First-principles data

Formula & Space group & System & Functional & Result \\
\hline
orthorhombic Sc₂GaN₃ & Pmmm & - & HSE06 & theoretical direct gap Eg,dir 1.679 eV \\
Mg2Cd2HgTe5 & Imm2 & - & OFR2 & electron effective mass m* 0.12 m_e \\
monoclinic NaO₃ & P2₁ & [001] axis strained uniaxially by +1% & vdW-DF-C09 & density of electronic states g(E) within roughly 0.2 eV on either side of the Fermi level 1.121 states/eV per atom; strain energy per atom -0.062 meV per atom; axial stress under uniaxial loading (tensile positive) 0.124 GPa \\
BaLa2ZnSe5 & I4/mcm & - & PBEsol & V/N 26 A^3/atom \\
NaK3TiS4 & P-43m & - & LAK & ΔHf -1.3 eV/atom \\
Rb4H2ClBr & P2/m & at 6 GPa & HSE06 & lattice parameter a 7.324 angstrom; b 4.121 angstrom; unit-cell parameter c 7.143 angstrom; ρ_calc 3.740 g/cm3; avg. NN distance rNN 2.849 angstrom; mean distance between the rubidium site and the 6 closest atoms 2.954 angstrom \\
monoclinic ScNbO₄ & C2/m & - & r2SCAN & electron effective mass m* 1.03 m_e \\
monoclinic ordered Ga₀.₇₅Al₀.₂₅P₀.₂₅Sb₀.₇₅ & Cm & +2% (010) biaxial strain & PBEsol & strain energy per atom 7.758 meV per atom; mean in-plane normal stress in the tension-positive convention 2.315 GPa \\